{"formula": "intermetallic WMo", "sg": "Amm2, no. 38", "case": "-1.5% uniaxial strain along [010]", "xc": "PBEsol", "density of states within about 0.2 eV of the Fermi level [states/eV per atom]": 0.551, "energy relative to the unstrained cell [meV/atom]": 4.764, "uniaxial stress, positive in tension [GPa]": -6.324}